Calculated properties

## CdI2, two-dimensional (2D) nanosheet
LDA results
ionization potential: 6.32 eV

## GeSnI4, two-dimensional (2D) nanosheet, under an in-plane biaxial strain of -0.75%
HSE06+D3(BJ) results
ionization potential: 6.26 eV

## Mo3SSe3Te2, two-dimensional (2D) nanosheet, under an in-plane biaxial strain of +0.5%
PBEsol results
remark: doubtful
ionization potential: 5.30 eV

## SnPt3S2Se6, two-dimensional (2D) nanosheet, -0.8% uniaxial strain along the shortest lattice vector
RPBE results
ionization potential: 5.29 eV

## WS2, two-dimensional (2D) nanosheet
HSE06@PBE results
ionization potential: 5.90 eV

## GeS, two-dimensional (2D) nanosheet
vdW-DF-C09 results
ionization potential: 4.77 eV

## WMoO6, sheet, +1% biaxial strain in its plane
LDA results
remark: doubtful
ionization potential: 8.92 eV

## InCl, two-dimensional (2D) nanosheet, at the lattice parameters of InBr
RPBE results
ionization potential: 5.28 eV

## GeSb2Se2Te2, sheet
HSE06@PBE results
remark: doubtful
ionization potential: 4.89 eV

## BiSbSeTe2, two-dimensional (2D) nanosheet
LDA results
ionization potential: 5.30 eV

## ReNbS2Te2, two-dimensional (2D) nanosheet, under an in-plane biaxial strain of +1.2%
r2SCAN results
remark: doubtful
ionization potential: 4.43 eV

## CaH2O2, two-dimensional (2D) nanosheet, under an in-plane biaxial strain of -1.5%
r2SCAN results
ionization potential: 5.19 eV

## GeSe, two-dimensional (2D) nanosheet, under an in-plane biaxial strain of +1.6%
MS2 results
ionization potential: 4.76 eV

## CaSnO2, two-dimensional (2D) nanosheet, under an in-plane biaxial strain of +1.6%
r2SCAN results
ionization potential: 4.05 eV

## ZrS2, sheet
LDA results
ionization potential: 6.49 eV

## InS, two-dimensional (2D) nanosheet, -2.4% uniaxial strain along the shortest lattice vector
HSE06 results
ionization potential: 6.96 eV

## Sn2SSe3, sheet
HSE06@PBE results
remark: doubtful
ionization potential: 6.57 eV

## HfSe2, sheet
r2SCAN+rVV10 results
ionization potential: 5.79 eV

## NiO8Cl2, sheet
PBEsol results
ionization potential: 7.70 eV

## Sb2Ge3O9, sheet
r2SCAN results
ionization potential: 6.68 eV

## HfPtSSe3, two-dimensional (2D) nanosheet, under an in-plane biaxial strain of +2%
PBEsol results
remark: doubtful
ionization potential: 5.57 eV

## SnSe, two-dimensional (2D) nanosheet
PBEsol results
ionization potential: 4.21 eV

## BiSbS3, sheet
revPBE+D3(BJ) results
ionization potential: 5.60 eV

## HgSbSeS2, two-dimensional (2D) nanosheet
PBEsol results
ionization potential: 5.83 eV

## WMoSe4, two-dimensional (2D) nanosheet
r2SCAN results
ionization potential: 5.45 eV

## NiI2, two-dimensional (2D) nanosheet
HSE06 results
remark: not the ground state
ionization potential: 6.18 eV

## PbSnNF, two-dimensional (2D) nanosheet
PBEsol results
remark: doubtful
ionization potential: 5.07 eV

## VSe2, two-dimensional (2D) nanosheet, under an in-plane biaxial strain of +2%
PBEsol results
ionization potential: 5.60 eV

## H2CdO2, two-dimensional (2D) nanosheet, under an in-plane biaxial strain of +2%
PBEsol results
ionization potential: 4.42 eV

## CdGeCl6, sheet
LDA results
ionization potential: 7.61 eV

## P2SeS2, sheet, on the lattice of As2SeS2
HSE06 results
ionization potential: 6.57 eV

## Ga2BiSb3Te9, sheet, on the lattice of InGa2Sb3Te9
LDA results
remark: doubtful
ionization potential: 5.12 eV